DFT results

Task: estimate the optPBE-vdW result for ZnCuSb (space group Cmcm) (on the lattice of CuZnBi).
Answer: D(E) averaged from about 0.2 eV below to about 0.2 eV above E$_{F}$ 0.320 states/eV per atom

Q: What does HSE06 hybrid DFT give for Cu$_{7}$Zn (space group Fm$\bar{3}$m)?
A: The D(E) averaged from about 0.2 eV below to about 0.2 eV above E$_{F}$ is 0.235 states/eV per atom.

Task: estimate the r2SCAN meta-GGA result for Cu$_{3}$Mo (space group P6$_{3}$/mmc) (on the lattice of MoIr3) (remark: doubtful: the average over energy may be far from the value at the Fermi level itself, and can even change the other way).
Answer: D(E) averaged from about 0.2 eV below to about 0.2 eV above E$_{F}$ 0.913 states/eV per atom

Task: estimate the DFT (PBEsol) result for Mg3Ca (space group Fm-3m).
Answer: D(E) averaged from about 0.2 eV below to about 0.2 eV above E$_{F}$ 0.595 states/eV per atom, average v$_{F}$ 6.292 10⁵ m/s, polarization-averaged intraband plasma energy 5.014 eV and mean ρ$_{0}$ × λ over crystal directions 14.15 10⁻¹⁶ Ω m²

Q: What does DFT (PBEsol) give for rocksalt indium(III) arsenide (space group Fm$\bar{3}$m) (+2% biaxial strain in the (001) plane)?
A: The D(E) averaged from about 0.2 eV below to about 0.2 eV above E$_{F}$ is 0.592 states/eV per atom, the average v$_{F}$ is 8.163 10⁵ m/s, the E$_{strained}$ − E$_{unstrained}$ is 9.200 meV per atom and the average of the two in-plane principal stresses (tension taken as positive) is 3.006 GPa.

Task: estimate the HSE12s result for MoZr$_{2}$CN (space group C2).
Answer: D(E) averaged from about 0.2 eV below to about 0.2 eV above E$_{F}$ 0.263 states/eV per atom

Task: estimate the HSE12s result for Al$_{2}$CoY (space group Cmcm).
Answer: D(E) averaged from about 0.2 eV below to about 0.2 eV above E$_{F}$ 0.551 states/eV per atom

Task: estimate the HSE06 hybrid DFT result for CrV$_{7}$ (space group I4/mmm).
Answer: D(E) averaged from about 0.2 eV below to about 0.2 eV above E$_{F}$ 1.178 states/eV per atom